Computed values

3C-SiC (F-43m), interstitial Co, charge -1
functional: r2SCAN + T-matrix
remark: not checked against measurements; the defect's scattering is probably a little low; a charged defect's resonance can depend on the cell's size
first (lowest) phonon-scattering resonance frequency, from phase shifts, whether sharp or broad: 5.6 THz